compound & case & functional & remark & number of Bader electrons that the electrode gains from the defect & Bader charge of the O atom [e] \\
\hline
interstitial O in a heterostructure of monoclinic HfO2(001) between TiN(111) electrodes & 1.3 Å from the electrode's outer plane at interface 2, 6.3×10¹³ per cm² & LAK & one site in one model; unstable Bader basins & -0.73 & -1.44 \\